Calculated properties

compound	case	method	remark	result
Ge–H bond-breaking reaction of SiGe with HF in aqueous media (cluster model: Ge(SiH3)(OH)2–H)	explicit solvation by 3 extra waters, 1 molar etchant, direct channel, not via an adduct	PBE0-D3(BJ)/SMD//B3LYP-D4	this method missed its lab check; a lower path may exist; ωB97M-V's barriers for Ge and SiGe are far above those from measured etch rates	Gibbs energy barrier at 25 °C (largest rise from the reactants or any minimum reached first) 106.0 kJ/mol; log10 of the Eyring rate per bond in s⁻¹ (25 °C, 1 mol/L of etchant) -5.8
aqueous oxidation of the Si-Si bond of SiH-Si at a corner of a ten-atom cage cut from silicon and capped with H, as on a (111) face (a cluster model of silicon) by HO2⁻	1 M etchant, +3 explicit H2O, multi-step oxidation	r²SCAN-D4/SMD//B3LYP-D4	this method missed its lab check	Gibbs energy barrier at 25 °C (largest rise from the reactants or any minimum reached first) 33.7 kJ/mol; log10 of the Eyring rate per bond in s⁻¹ (25 °C, 1 mol/L of etchant) 6.9
Hf–O bond cleavage in Hf(OH)3-OHf(OH)3 (a cluster model of HfO2) by OH⁻ in aqueous solution	no further explicit waters, etchant at 1 mol/L, hydrolysis	ωB97M-V/SMD//B3LYP-D4	this method missed its lab check; the metal has fewer neighbors than in many solids, so may react far more easily than its film; the metal may hold too few waters; with so few waters the separated reactants lie too high, so the etchant seems too reactive; ωB97M-V's barriers on metals are below measured ones; forms with a further bridge, which can be much lower, were left out	Gibbs energy barrier at 25 °C (largest rise from the reactants or any minimum reached first) 99.7 kJ/mol; log10 of the Eyring rate per bond in s⁻¹ (25 °C, 1 mol/L of etchant) -4.7
aqueous GeH2(SiH3)-SiH3 + HF reaction (Ge–Si cleavage, SiGe cluster model)	explicit solvation by 3 extra waters, 1 molar etchant, direct channel, not via an adduct	ωB97M-V/C-PCM//B3LYP-D4	this method missed its lab check; ωB97M-V's barriers for Ge and SiGe are far above those from measured etch rates	Gibbs energy barrier at 25 °C (largest rise from the reactants or any minimum reached first) 182.8 kJ/mol; log10 of the Eyring rate per bond in s⁻¹ (25 °C, 1 mol/L of etchant) -19.2
scission of the Si-N bond of Si(NH2)(OH)2-NH2 (a Si3N4 model cluster) by HF2⁻ in aqueous solution	1 M etchant, 3 more waters treated explicitly, associative channel, distinct from the lowest-lying path found	DLPNO-CCSD(T)/CBS//B3LYP-D4 plus ωB97M-V/SMD solvation	this method missed its lab check; ωB97M-V's Si-N barriers are far below those from measured etch rates	Gibbs energy barrier at 25 °C (largest rise from the reactants or any minimum reached first) 51.8 kJ/mol
HF-mediated Si–N bond breaking with H3O⁺ participation in the Si(NH2)2F-NH2 cluster model of SiN_x in aqueous media	associative mechanism, 3 additional explicit waters, preformed etchant complex at 1 mol/L	ωB97M-V/C-PCM//B3LYP-D4	this method missed its lab check; a lower path may exist; ωB97M-V's Si-N barriers are far below those from measured etch rates	Gibbs energy barrier at 25 °C (largest rise from the reactants or any minimum reached first) 53.1 kJ/mol; log10 of the Eyring rate per bond in s⁻¹ (25 °C, 1 mol/L of preassociated etchant) 3.5
Ge–O bond cleavage in GeF3-OGe(OH)3 (a cluster model of GeO2) by F⁻ in aqueous solution	1 M etchant, 3 more waters treated explicitly, associative channel, distinct from the lowest-lying path found	ωB97M-V/C-PCM//B3LYP-D4	this method missed its lab check; rough, as a constrained structure stands in for a saddle	Gibbs energy barrier at 25 °C (largest rise from the reactants or any minimum reached first) 37.1 kJ/mol
aqueous cleavage of the Si-Si bond of Si(OH)3-SiH2CH3 (a cluster model of carbon-doped silicon) by OH⁻	3 added explicit waters, c(etchant) = 1 mol/L, along the associative path	LC-ωPBE-D3(BJ)/SMD//B3LYP-D4	this method missed its lab check; B3LYP-D4 and ωB97M-V disagree, so the saddle may be misplaced	Gibbs energy barrier at 25 °C (largest rise from the reactants or any minimum reached first) 62.8 kJ/mol; log10 of the Eyring rate per bond in s⁻¹ (25 °C, 1 mol/L of etchant) 1.8
reaction in water in which peracetic acid oxidizes the Si–Si bond of SiH(SiH3)(OH)–SiH3 (a molecular model of silicon)	1 M etchant, +3 explicit H2O, multi-step oxidation	ωB97M-V/SMD//B3LYP-D4	this method missed its lab check	Gibbs energy barrier at 25 °C (largest rise from the reactants or any minimum reached first) 84.4 kJ/mol; log10 of the Eyring rate per bond in s⁻¹ (25 °C, 1 mol/L of etchant) -2.0; log10 of the second-order Eyring rate constant per bond in L mol⁻¹ s⁻¹ (25 °C, dilute limit) -2.0
Hf–N bond scission in Hf(OH)3-NHHf(OH)3 (oxidized Hf nitride surface cluster) by aqueous HF in the presence of H3O⁺	explicit solvation by 3 extra waters, 1 molar etchant in preassociated form, bond from metal to entering group formed first	PBE0-D3(BJ)/SMD//B3LYP-D4	this method missed its lab check; rough, as its top isn't a saddle; the metal has fewer neighbors than in many solids, so may react far more easily than its film; the metal may hold too few waters; ωB97M-V's barriers on metals are below measured ones; forms with a further bridge, which can be much lower, were left out	Gibbs energy barrier at 25 °C (largest rise from the reactants or any minimum reached first) 60.7 kJ/mol; log10 of the Eyring rate per bond in s⁻¹ (25 °C, 1 mol/L of preassociated etchant) 2.2
scission of the Si-N bond of Si(NH2)(OH)2-NH2 (a Si3N4 model cluster) by OH⁻ in aqueous solution	3 added explicit waters, c(etchant) = 1 mol/L, along the associative path	ωB97M-V/C-PCM//B3LYP-D4	this method missed its lab check; ωB97M-V's Si-N barriers are far below those from measured etch rates	Gibbs energy barrier at 25 °C (largest rise from the reactants or any minimum reached first) 48.7 kJ/mol; log10 of the Eyring rate per bond in s⁻¹ (25 °C, 1 mol/L of etchant) 4.3
aqueous-phase oxidation of Ge(SiH3)(OH)2-SiH3 (a cluster representing SiGe) at the Ge-Si bond by the HO2⁻ ion	3 further explicit waters, etchant at 1 mol/L, a second alternative to the lowest path found, multistep oxidation	DLPNO-CCSD(T)/CBS//B3LYP-D4 plus ωB97M-V/SMD solvation	this method missed its lab check; rough, as a constrained structure stands in for a saddle; ωB97M-V's barriers for Ge and SiGe are far above those from measured etch rates	Gibbs energy barrier at 25 °C (largest rise from the reactants or any minimum reached first) 26.6 kJ/mol